{"compound": "Zr2S3", "space_group": "#12", "system": "V_S (q = 0) (site 2 of 2), 30-atom cell", "method": "optB88-vdW", "density of states within about 0.4 eV of the Fermi energy [states/eV per atom]": 0.410}
{"compound": "InLa2SrN", "space_group": "#10", "method": "hybrid DFT (HSE06)", "density of states within about 0.4 eV of the Fermi energy [states/eV per atom]": 0.380}